Calculated properties

Task: estimate the PBEsol+SOC result for CoPd3Ni4 [I4/mmm].
Answer: electronic DOS in a window of about ±0.2 eV centered on the Fermi energy 1.435 states/eV per atom, maximum atom-resolved spin moment 1.934 μ_B and largest magnitude of the atomic orbital moment μ_L 0.105 μ_B

Task: estimate the DFT-r2SCAN result for a film with its surfaces parallel to the (0001) planes of Y4Ru2Ag (thickness: approx. 8 Å, indexing: ordered cell, substitution: Gd for outermost Y).
Answer: electronic DOS in a window of about ±0.2 eV centered on the Fermi energy 0.523 states/eV per atom, electron spin polarization in an energy window around E_F 33.33 % and maximum atom-resolved spin moment 6.925 μ_B

Task: estimate the DFT-r2SCAN result for the (10-10) ScPd4Ga2Al surface [R-3m] (t_film = 6.3 Å).
Answer: electronic DOS in a window of about ±0.2 eV centered on the Fermi energy 0.497 states/eV per atom

Q: What does DFT-r2SCAN give for the (100) CuO surface [I4/m] (t_film = 10.3 Å)?
A: The electronic DOS in a window of about ±0.2 eV centered on the Fermi energy is 0.576 states/eV per atom.

Q: What does vdW-DF2 give for Ti2TaMo6 [C2/m]?
A: The electronic DOS in a window of about ±0.2 eV centered on the Fermi energy is 0.871 states/eV per atom.

Q: What does DFT-r2SCAN give for the (100) IrPt3 surface [P4/nmm] (t_film = 6.9 Å)?
A: The electronic DOS in a window of about ±0.2 eV centered on the Fermi energy is 1.501 states/eV per atom.

Q: What does DFT-HSE06 give for BaPt2InSn [P21/m]?
A: The electronic DOS in a window of about ±0.2 eV centered on the Fermi energy is 0.493 states/eV per atom.

Q: What does DFT (LDA) give for the (110) Ti4CuGa5 surface [P4/m] (t_film = 13.1 Å)?
A: The electronic DOS in a window of about ±0.2 eV centered on the Fermi energy is 0.804 states/eV per atom.

Q: What does MS-PBEl give for the (001) surface of LaPtAl [Pnma] (15.6 Å film)?
A: The electronic DOS in a window of about ±0.2 eV centered on the Fermi energy is 0.698 states/eV per atom.

Q: What does DFT-PBEsol give for the (0001) Co2AlGe2 surface [P-3m1] (t_film = 14.1 Å)?
A: The electronic DOS in a window of about ±0.2 eV centered on the Fermi energy is 0.404 states/eV per atom.

Q: What does mBEEF give for the (101) PtPd2Al surface [I4/mcm] (t_film = 11.1 Å)?
A: The electronic DOS in a window of about ±0.2 eV centered on the Fermi energy is 0.577 states/eV per atom.

Q: What does DFT-PBEsol give for the (11-20) V2CS surface [R-3m] (t_film = 9.1 Å)?
A: The electronic DOS in a window of about ±0.2 eV centered on the Fermi energy is 0.852 states/eV per atom.

Q: What does optPBE-vdW give for the (010) NiCo2Se4 surface [C2/m] (t_film = 5.3 Å)?
A: The electronic DOS in a window of about ±0.2 eV centered on the Fermi energy is 0.620 states/eV per atom, the electron spin polarization in an energy window around E_F is -18.00 % and the maximum atom-resolved spin moment is 0.590 μ_B.

Q: What does DFT-PBEsol give for the (101) surface of Ti2VGe2 [P4/mbm] (6.2 Å film)?
A: The electronic DOS in a window of about ±0.2 eV centered on the Fermi energy is 1.034 states/eV per atom.

Task: estimate the DFT-r2SCAN result for the (101) CaHf4Zn5 surface [P4/mmm] (t_film = 13.0 Å).
Answer: electronic DOS in a window of about ±0.2 eV centered on the Fermi energy 0.661 states/eV per atom

Task: estimate the HSE12+SOC result for the (110) HfZrMoZn surface [P4mm] (t_film = 11.9 Å).
Answer: electronic DOS in a window of about ±0.2 eV centered on the Fermi energy 0.659 states/eV per atom

Task: estimate the DFT-PBEsol result for the (100) UIrSi3 surface [I4mm] (t_film = 6.2 Å).
Answer: electronic DOS in a window of about ±0.2 eV centered on the Fermi energy 1.648 states/eV per atom, electron spin polarization in an energy window around E_F 63.71 % and maximum atom-resolved spin moment 2.062 μ_B

Task: estimate the DFT-r2SCAN result for a film with its surfaces parallel to the (100) planes of AuGeTe4 (thickness: approx. 10 Å, indexing: ordered cell, substitution: S for outermost Te) (remark: doubtful).
Answer: electronic DOS in a window of about ±0.2 eV centered on the Fermi energy 0.413 states/eV per atom

Q: What does HSE12s give for the (110) CoFe surface [Pm-3m] (t_film = 7.9 Å)?
A: The electronic DOS in a window of about ±0.2 eV centered on the Fermi energy is 0.146 states/eV per atom, the electron spin polarization in an energy window around E_F is 92.82 % and the maximum atom-resolved spin moment is 3.492 μ_B.

Q: What does DFT-HSE06 give for the (110) surface of RhAuGa3 [C2/m] (13.1 Å film)?
A: The electronic DOS in a window of about ±0.2 eV centered on the Fermi energy is 0.268 states/eV per atom.

Task: estimate the DFT-HSE06 result for the (001) TiPt4 surface [Imma] (t_film = 14.0 Å).
Answer: electronic DOS in a window of about ±0.2 eV centered on the Fermi energy 0.521 states/eV per atom

Q: What does DFT-PBEsol give for the (110) Y4RuCu3 surface [P4/mmm] (t_film = 9.6 Å)?
A: The electronic DOS in a window of about ±0.2 eV centered on the Fermi energy is 0.849 states/eV per atom.

Task: estimate the HISS result for the (100) LaNbPO surface [P4/nmm] (t_film = 8.0 Å).
Answer: electronic DOS in a window of about ±0.2 eV centered on the Fermi energy 0.395 states/eV per atom

Q: What does optPBE-vdW give for CoNi2Ga3 [P4/mmm]?
A: The electronic DOS in a window of about ±0.2 eV centered on the Fermi energy is 0.529 states/eV per atom.

Q: What does DFT-PBEsol give for the (11-20) surface of Ca3Mg4Y2 [P-3m1] (11.0 Å film)?
A: The electronic DOS in a window of about ±0.2 eV centered on the Fermi energy is 1.247 states/eV per atom.

Task: estimate the optB86b-vdW result for the (10-10) In3PAs2 surface [P-3m1] (t_film = 13.7 Å).
Answer: electronic DOS in a window of about ±0.2 eV centered on the Fermi energy 0.510 states/eV per atom

Task: estimate the DFT-r2SCAN result for the (101) surface of Mg5Zn4Al4 [I4/m] (3.8 Å film) (remark: doubtful).
Answer: electronic DOS in a window of about ±0.2 eV centered on the Fermi energy 0.481 states/eV per atom

Q: What does MS0 give for the (010) In2Te surface [Cmcm] (t_film = 6.5 Å)?
A: The electronic DOS in a window of about ±0.2 eV centered on the Fermi energy is 0.348 states/eV per atom.

Task: estimate the r2SCAN+D3(BJ)-ATM result for Pd6CuAl2 [Fmmm].
Answer: electronic DOS in a window of about ±0.2 eV centered on the Fermi energy 0.317 states/eV per atom

Q: What does DFT (LDA) give for the (010) surface of HfFeB4 [Cmmm] (9.0 Å film)?
A: The electronic DOS in a window of about ±0.2 eV centered on the Fermi energy is 0.375 states/eV per atom.

Q: What does DFT-r2SCAN give for the (001) La2AsSe surface [I41/amd] (t_film = 9.1 Å)?
A: The electronic DOS in a window of about ±0.2 eV centered on the Fermi energy is 0.420 states/eV per atom.

Q: What does DFT-PBEsol give for the (100) Pd2Zn3Al2 surface [C2/m] (t_film = 8.7 Å)?
A: The electronic DOS in a window of about ±0.2 eV centered on the Fermi energy is 0.381 states/eV per atom.